Calculations on an isolated pair of neutral Ru and Xe atoms (lowest electronic state found, relative to the separate atoms) with scalar-relativistic Hartree-Fock (remark: not checked against measurements) yield an interaction energy (0.35 Å apart) of 8940.3 eV, an interaction energy (0.4 Å apart) of 6180.4 eV, an interaction energy (0.45 Å apart) of 4472.3 eV, an interaction energy (0.5 Å apart) of 3331.8 eV, an interaction energy (0.6 Å apart) of 1908.6 eV and an interaction energy (0.7 Å apart) of 1108.6 eV.
Calculations on a pair of neutral B and Bi atoms in vacuum (lowest-energy electronic solution found, vs. two non-interacting atoms) with scalar-relativistic ωB97M-V (remark: not checked against measurements) yield an interaction energy (0.5 Å apart) of 709.7 eV, an interaction energy (0.6 Å apart) of 406.8 eV and an interaction energy (0.7 Å apart) of 240.3 eV.
With scalar-relativistic Hartree-Fock, we obtain for a pair of neutral Ar and Cs atoms in vacuum (lowest-energy electronic solution found, vs. two non-interacting atoms) (remark: not checked against measurements) an interaction energy (3.25 Å apart) of 0.256 eV, an interaction energy (3.5 Å apart) of 0.153 eV and an interaction energy (3.75 Å apart) of 0.103 eV.
With scalar-relativistic r2SCAN, we obtain for a pair of neutral Na and Sc atoms in vacuum (lowest-energy electronic solution found, vs. two non-interacting atoms) (remark: not checked against measurements) an interaction energy (0.4 Å apart) of 1056.8 eV, an interaction energy (0.45 Å apart) of 765.0 eV, an interaction energy (0.5 Å apart) of 557.1 eV, an interaction energy (0.6 Å apart) of 313.3 eV, an interaction energy (0.7 Å apart) of 191.0 eV and an interaction energy (0.8 Å apart) of 125.3 eV.
With scalar-relativistic Hartree-Fock, we obtain for an isolated pair of neutral B and Ca atoms (lowest electronic state found, relative to the separate atoms) (remark: not checked against measurements) an interaction energy (0.8 Å apart) of 72.32 eV, an interaction energy (0.9 Å apart) of 45.28 eV, an interaction energy (1 Å apart) of 29.23 eV, an interaction energy (1.1 Å apart) of 19.78 eV, an interaction energy (1.2 Å apart) of 14.16 eV and an interaction energy (1.3 Å apart) of 10.68 eV.
Calculations on an isolated pair of neutral Fe and Hf atoms (lowest electronic state found, relative to the separate atoms) with scalar-relativistic MP2 (remark: not checked against measurements; lacks spin-orbit coupling, which matters here; far from CCSD(T), as second order isn't enough) yield an interaction energy (1.4 Å apart) of 4.734 eV and an interaction energy (1.6 Å apart) of -6.326 eV.
Calculations on a pair of neutral Sc and Ru atoms in vacuum (lowest-energy electronic solution found, vs. two non-interacting atoms) with scalar-relativistic Hartree-Fock (remark: not checked against measurements) yield an interaction energy (1.2 Å apart) of 40.38 eV, an interaction energy (1.3 Å apart) of 24.51 eV, an interaction energy (1.4 Å apart) of 14.83 eV, an interaction energy (1.5 Å apart) of 9.097 eV, an interaction energy (1.6 Å apart) of 5.861 eV and an interaction energy (1.8 Å apart) of 2.805 eV.
Calculations on a pair of neutral Co and Ag atoms in vacuum (lowest-energy electronic solution found, vs. two non-interacting atoms) with scalar-relativistic MP2 (remark: not checked against measurements; less sure, as one determinant describes the pair poorly) yield an interaction energy (1.1 Å apart) of 83.13 eV and an interaction energy (1.3 Å apart) of 33.59 eV.
Calculations on a pair of neutral He and Hf atoms in vacuum (lowest-energy electronic solution found, vs. two non-interacting atoms) with scalar-relativistic MP2 (remark: not checked against measurements; lacks spin-orbit coupling, which matters here) yield an interaction energy (0.6 Å apart) of 136.9 eV, an interaction energy (0.7 Å apart) of 81.60 eV, an interaction energy (0.8 Å apart) of 51.02 eV, an interaction energy (0.9 Å apart) of 32.80 eV, an interaction energy (1 Å apart) of 21.28 eV and an interaction energy (1.1 Å apart) of 13.78 eV.
Calculations on a pair of neutral Co and Xe atoms in vacuum (lowest-energy electronic solution found, vs. two non-interacting atoms) with scalar-relativistic CCSD(T) (remark: not checked against measurements) yield an interaction energy (0.9 Å apart) of 260.6 eV, an interaction energy (1 Å apart) of 160.5 eV, an interaction energy (1.1 Å apart) of 101.6 eV, an interaction energy (1.3 Å apart) of 43.69 eV, an interaction energy (1.4 Å apart) of 28.59 eV and an interaction energy (1.5 Å apart) of 18.80 eV.
Calculations on a pair of neutral Mg and Cu atoms in vacuum (lowest-energy electronic solution found, vs. two non-interacting atoms) with scalar-relativistic CCSD(T) (remark: not checked against measurements) yield an interaction energy (0.45 Å apart) of 938.6 eV, an interaction energy (0.5 Å apart) of 689.7 eV, an interaction energy (0.6 Å apart) of 396.2 eV, an interaction energy (0.7 Å apart) of 241.6 eV, an interaction energy (0.8 Å apart) of 147.2 eV and an interaction energy (0.9 Å apart) of 88.34 eV.
Calculations on a pair of neutral Ne and Cd atoms in vacuum (lowest-energy electronic solution found, vs. two non-interacting atoms) with scalar-relativistic r2SCAN (remark: not checked against measurements) yield an interaction energy (0.5 Å apart) of 954.5 eV, an interaction energy (0.6 Å apart) of 537.3 eV, an interaction energy (0.7 Å apart) of 320.5 eV, an interaction energy (0.8 Å apart) of 200.3 eV, an interaction energy (0.9 Å apart) of 129.8 eV and an interaction energy (1 Å apart) of 85.83 eV.
Calculations on a pair of neutral P and Ni atoms in vacuum (lowest-energy electronic solution found, vs. two non-interacting atoms) with scalar-relativistic MP2 (remark: not checked against measurements) yield an interaction energy (0.5 Å apart) of 813.3 eV, an interaction energy (0.6 Å apart) of 470.4 eV, an interaction energy (0.7 Å apart) of 270.3 eV, an interaction energy (0.8 Å apart) of 151.6 eV, an interaction energy (0.9 Å apart) of 86.72 eV and an interaction energy (1 Å apart) of 50.83 eV.
Calculations on a pair of neutral Cs and La atoms in vacuum (lowest-energy electronic solution found, vs. two non-interacting atoms) with scalar-relativistic CCSD(T) (remark: not checked against measurements; less sure, as one determinant describes the pair poorly) yield an interaction energy (2.8 Å apart) of 0.467 eV.
Calculations on a pair of neutral Ar and Pd atoms in vacuum (lowest-energy electronic solution found, vs. two non-interacting atoms) with scalar-relativistic LDA (remark: not checked against measurements) yield an interaction energy (0.25 Å apart) of 8739.2 eV, an interaction energy (0.3 Å apart) of 5817.2 eV, an interaction energy (0.35 Å apart) of 3999.1 eV, an interaction energy (0.4 Å apart) of 2782.5 eV, an interaction energy (0.45 Å apart) of 1999.1 eV and an interaction energy (0.5 Å apart) of 1475.0 eV.
Calculations on a pair of neutral Ar and Cu atoms in vacuum (lowest-energy electronic solution found, vs. two non-interacting atoms) with scalar-relativistic CCSD(T) (remark: not checked against measurements) yield an interaction energy (0.2 Å apart) of 9825.3 eV, an interaction energy (0.25 Å apart) of 6102.2 eV, an interaction energy (0.3 Å apart) of 3928.4 eV, an interaction energy (0.35 Å apart) of 2637.3 eV, an interaction energy (0.4 Å apart) of 1849.9 eV and an interaction energy (0.45 Å apart) of 1349.2 eV.
With scalar-relativistic PBE0, we obtain for a pair of neutral C and Ru atoms in vacuum (lowest-energy electronic solution found, vs. two non-interacting atoms) (remark: not checked against measurements) an interaction energy (0.45 Å apart) of 736.7 eV, an interaction energy (0.5 Å apart) of 545.5 eV, an interaction energy (0.6 Å apart) of 310.1 eV, an interaction energy (0.7 Å apart) of 175.8 eV, an interaction energy (0.8 Å apart) of 96.24 eV and an interaction energy (0.9 Å apart) of 50.64 eV.
Calculations on an isolated pair of neutral Sb and W atoms (lowest electronic state found, relative to the separate atoms) with scalar-relativistic ωB97M-V (remark: not checked against measurements; lacks spin-orbit coupling, which matters here) yield an interaction energy (1.1 Å apart) of 189.4 eV, an interaction energy (1.2 Å apart) of 124.6 eV, an interaction energy (1.3 Å apart) of 82.63 eV, an interaction energy (1.4 Å apart) of 54.83 eV, an interaction energy (1.5 Å apart) of 36.07 eV and an interaction energy (1.6 Å apart) of 23.00 eV.
Calculations on a pair of neutral Al and Rb atoms in vacuum (lowest-energy electronic solution found, vs. two non-interacting atoms) with scalar-relativistic MP2 (remark: not checked against measurements) yield an interaction energy (0.25 Å apart) of 5682.0 eV, an interaction energy (0.3 Å apart) of 3701.5 eV, an interaction energy (0.35 Å apart) of 2527.4 eV, an interaction energy (0.4 Å apart) of 1804.4 eV, an interaction energy (0.45 Å apart) of 1336.0 eV and an interaction energy (0.5 Å apart) of 1008.5 eV.
With scalar-relativistic PBE0, we obtain for a pair of neutral Be and Ga atoms in vacuum (lowest-energy electronic solution found, vs. two non-interacting atoms) (remark: not checked against measurements) an interaction energy (0.1 Å apart) of 8753.5 eV, an interaction energy (0.125 Å apart) of 6089.8 eV, an interaction energy (0.15 Å apart) of 4421.2 eV, an interaction energy (0.2 Å apart) of 2516.3 eV, an interaction energy (0.25 Å apart) of 1548.0 eV and an interaction energy (0.3 Å apart) of 1018.3 eV.
Calculations on a pair of neutral Y and Rh atoms in vacuum (lowest-energy electronic solution found, vs. two non-interacting atoms) with scalar-relativistic MP2 (remark: not checked against measurements) yield an interaction energy (0.3 Å apart) of 10494.1 eV, an interaction energy (0.45 Å apart) of 3551.2 eV, an interaction energy (0.5 Å apart) of 2555.7 eV, an interaction energy (0.7 Å apart) of 862.0 eV, an interaction energy (0.8 Å apart) of 518.6 eV and an interaction energy (0.9 Å apart) of 307.1 eV.
Calculations on a pair of neutral Se and Sb atoms in vacuum (lowest-energy electronic solution found, vs. two non-interacting atoms) with scalar-relativistic MP2 (remark: not checked against measurements) yield an interaction energy (0.35 Å apart) of 7012.0 eV, an interaction energy (0.8 Å apart) of 523.6 eV, an interaction energy (0.9 Å apart) of 319.4 eV, an interaction energy (1 Å apart) of 199.4 eV, an interaction energy (1.1 Å apart) of 128.0 eV and an interaction energy (1.2 Å apart) of 83.75 eV.
Calculations on a pair of neutral K and Hg atoms in vacuum (lowest-energy electronic solution found, vs. two non-interacting atoms) with scalar-relativistic MP2 (remark: not checked against measurements) yield an interaction energy (1.6 Å apart) of 18.39 eV, an interaction energy (1.8 Å apart) of 9.865 eV, an interaction energy (2 Å apart) of 5.471 eV, an interaction energy (2.2 Å apart) of 2.994 eV, an interaction energy (2.4 Å apart) of 1.611 eV and an interaction energy (2.6 Å apart) of 0.836 eV.
Calculations on a pair of neutral Fe and In atoms in vacuum (lowest-energy electronic solution found, vs. two non-interacting atoms) with scalar-relativistic MP2 (remark: not checked against measurements) yield an interaction energy (0.8 Å apart) of 365.4 eV, an interaction energy (0.9 Å apart) of 233.9 eV, an interaction energy (1 Å apart) of 151.6 eV, an interaction energy (1.1 Å apart) of 99.63 eV, an interaction energy (1.8 Å apart) of 4.764 eV and an interaction energy (2 Å apart) of 1.652 eV.